{"compound": "PdNiAu2Sn4", "space_group": "P2/m", "method": "r²SCAN", "a-axis lattice constant [Å]": 5.487, "lattice parameter b [Å]": 4.151, "length of lattice vector c [Å]": 7.189}